crystal, symmetry, system, functional, remark, on-site force constant of Rh (softest direction) [eV/Å²], on-site force constant of Rh (intermediate direction) [eV/Å²], on-site force constant of Rh (stiffest direction) [eV/Å²]
4H-SiC, "P63mc, no. 186", "substitutional rhodium impurity at the carbon site, 4H structure, rhodium off-center at the quasicubic carbon site, in the -1 charge state", DFT-PBEsol, "from a small supercell, whose images affect the defect strongly", 18.5, 19.2, 27.3